- prereaction complex for gas-phase formation of Ta(CH3)3ClI and HCl from Ta(CH3)3Cl2 and HI by protonolysis, singlet: ωB97X-D3(BJ) length of the Ta–Cl bond that is cleaved in the reaction 2.34 Å, Mayer bond order of the reaction's scissile Ta–Cl bond 1.08, length of the H–I bond that is cleaved in the reaction 1.61 Å, Mayer bond order of the reaction's scissile H–I bond 0.96, d(Ta–I) for the bond formed by the reaction 4.32 Å, tantalum-iodine bond order from Mayer analysis for the bond that the reaction forms 0.06
- the gas-phase abstraction TaCl5 + GeH3 → TaCl4 + GeH3Cl: ωB97X-D3(BJ) first reactant's reacting Ta–Cl bond length 2.27 Å, MBO of the reacting Ta–Cl bond in reactant 1 1.22, atomic charge of Ta in the first reactant from Hirshfeld population analysis 0.61 e